Calculated properties

We ran r2SCAN meta-GGA on the Mg7SiN6 (233) surface in Ibam (remark: perhaps lowered by a distortion) and found that its E_surf is 1.64 J m⁻².
When the VSe2I2 (001) surface in C2/m is calculated with r2SCAN meta-GGA, the E_surf is 0.02 J m⁻².
We ran r2SCAN meta-GGA on the (211) surface of Ba2LuSbO6 in Fm-3m and found that its E_surf is 1.61 J m⁻².
When the Ag16CuZn7Sn8Te8S24 (100) surface in Cm is calculated with r2SCAN+rVV10, the E_surf is 0.51 J m⁻².
We ran r2SCAN meta-GGA on the (001) face of arsenopyrite (iron arsenic sulfide) (no spin) and found that its E_surf is 1.21 J m⁻².
We ran r2SCAN meta-GGA on the Zr5N2 (100) surface in C2/c and found that its E_surf is 1.98 J m⁻².
We ran r2SCAN meta-GGA on the GdNi3 (01-15) surface in R-3m (remark: perhaps lowered by a distortion) and found that its E_surf is 1.67 J m⁻².
When the (001) surface of AgCuCdSiS4 in I-4 is calculated with r2SCAN+rVV10, the E_surf is 0.50 J m⁻².
When the Ti2MoIn (331) surface in Fm-3m is calculated with r2SCAN meta-GGA, the E_surf is 2.11 J m⁻².
We ran r2SCAN meta-GGA on the beta-bismuth tetratitanate (110) surface and found that its E_surf is 0.65 J m⁻².
We ran r2SCAN meta-GGA on the (20-21) surface of Pd2SnSb in P-6m2 and found that its E_surf is 0.93 J m⁻².
When the Fe8Ni (210) surface in I4/mmm is calculated with r2SCAN meta-GGA, the E_surf is 2.63 J m⁻².
When the Ni5Cu7 (01-14) surface in P-3m1 is calculated with r2SCAN meta-GGA, the E_surf is 1.78 J m⁻².
We ran r2SCAN meta-GGA on the (102) surface of PbSn3 in P-4m2 and found that its E_surf is 0.56 J m⁻².
When the Au6Hg5 (11-20) surface in P63/mcm is calculated with r2SCAN meta-GGA, the E_surf is 0.62 J m⁻².
When the (110) face of SbO(PO4) in C2/c is calculated with r2SCAN meta-GGA, the E_surf is 1.02 J m⁻².
When the Ag2CdSiTe3Se (010) surface in Cm is calculated with r2SCAN+rVV10 (remark: perhaps lowered by a distortion), the E_surf is 0.50 J m⁻².
When the Au5GeO4 (001) surface in P21/c is calculated with r2SCAN meta-GGA, the E_surf is 0.46 J m⁻².
We ran r2SCAN meta-GGA on the Ga8Nb7PO32 (021) surface in Cm and found that its E_surf is 0.74 J m⁻².
We ran r2SCAN+rVV10 on the (113) surface of SrPd2Sb2 in P4/nmm and found that its E_surf is 0.93 J m⁻².
When the copper iron selenide (001) surface in P-42m is calculated with r2SCAN meta-GGA, the E_surf is 0.37 J m⁻².
We ran r2SCAN meta-GGA on the IrZn4 (121) surface in I4/m and found that its E_surf is 1.16 J m⁻².
We ran r2SCAN meta-GGA on the Ti4VGe3 (11-22) surface in P-31m and found that its E_surf is 1.94 J m⁻².
We ran r2SCAN meta-GGA on the Sc5Rh2Al4 (120) surface in Pbam and found that its E_surf is 1.65 J m⁻².
We ran r2SCAN+rVV10 on the BaZr(AsO4)2 (11-2) surface in C2/m and found that its E_surf is 0.76 J m⁻².
We ran r2SCAN meta-GGA on the MnTaNbO6 (131) surface in P21212 and found that its E_surf is 1.14 J m⁻².
When the Mg15PdS16 (100) surface in Im-3m is calculated with r2SCAN meta-GGA, the E_surf is 0.50 J m⁻².
We ran r2SCAN meta-GGA on the Mg4ScAl3Cr4S16 (111) surface in P2/m (remark: may be polar) and found that its E_surf is 0.82 J m⁻².
We ran r2SCAN+rVV10 on the (100) surface of half-Heusler YNiBi in F-43m (no spin) and found that its E_surf is 1.40 J m⁻².
We ran r2SCAN meta-GGA on the KSr4(BO3)3 (110) surface in Ama2 and found that its E_surf is 0.79 J m⁻².
We ran r2SCAN meta-GGA on the (102) surface of TiNbIr2 in P4/mmm and found that its E_surf is 2.19 J m⁻².
When the barium trisulfide (111) surface in P-421m is calculated with r2SCAN+rVV10, the E_surf is 0.54 J m⁻².